Simulation summary

* rutile-type CrO2, ε = +1.5% along [001], all other strain components zero: SevenNet-0 (machine-learned potential) energy relative to the unstrained cell 2.104 meV/atom, uniaxial stress, positive in tension 4.457 GPa
* Hf2SnO6 [P-3m1, #164]: DFT (r2SCAN) calculated band gap 3.28 eV
* MnFe3Ni12 [P4/mmm]: DFT (PBE) net moment 1.20 μB per atom
* rock-salt TiN [Fm-3m]: MEAM (force field) shear modulus (Hill average) 192.5 GPa, Young's modulus (Hill average) 475.4 GPa, elastic constant C11 616.4 GPa, elastic constant C12 140.7 GPa, elastic constant C44 167.0 GPa [observed: shear modulus 192 GPa (cubic), Young's modulus 440 GPa, C11 631 GPa (cubic), C12 165 GPa (cubic), C44 163 GPa (cubic)]